DFT results

Within r²SCAN, thortveitite-type indium disilicate is found to have a shear modulus of 69 GPa and a Young's modulus of 182 GPa.
Within r²SCAN, a (011)-oriented surface of Be19 Ge20 P38 Sn3 (P2) (remark: perhaps lowered by a distortion) is found to have a surface energy of 1.09 J/m2.
Within HSE06, Pb5 S1 Se9 Sn5 (Pmc21) is found to have a calculated band gap of 0.99 eV.
A (0001)-oriented surface of Rh1 Te6 Zr2 (P-3m1) was studied in r²SCAN, where its surface energy equals 0.05 J/m2.